Computed values

Sn2CGe [#160] / PBE (remark: doubtful: it includes the strain energy of another functional's geometry) / formation energy 0.66 eV per atom
gamma-CuBr / PW91 / formation energy -0.30 eV per atom; vs measured: formation enthalpy -24.98 kcal/mol
Ca2Pt3O8 [#166] / LDA / formation energy -1.75 eV per atom
Sc6In2GaN9 [#162] / PBE / formation energy -1.17 eV per atom